DFT results

PBE0-D3(BJ)//ωB97X-D3(BJ) run on gas-phase ion-pair formation e⁻ + SnCl4(NMe3) → SnCl4⁻ + NMe3⁺ + e⁻ (remark: not checked against measurements) finished: thermochemical threshold energy at 0 K = 5.84 eV
ωB97M-V//ωB97X-D3(BJ) run on gas-phase ion-pair formation e⁻ + SiH3(dmae) → SiH3⁻ + dmae⁺ (rearranged) + e⁻, dmae: 2-dimethylaminoethoxo (remark: not checked against measurements) finished: thermochemical threshold energy at 0 K = 8.15 eV
PBE0-D3(BJ)//ωB97X-D3(BJ) run on electron-impact cracking of RuCl2(CO)2 gas to RuCl2(CO)⁺ + CO + 2e⁻ (remark: not checked against measurements; a ground state's spin is unsure) finished: thermochemical threshold energy at 0 K = 10.86 eV
ωB97M-V//ωB97X-D3(BJ) run on electron-impact cracking of AlCl(PH3) gas to AlCl⁺ + PH3 + 2e⁻ (remark: not checked against measurements) finished: thermochemical threshold energy at 0 K = 9.37 eV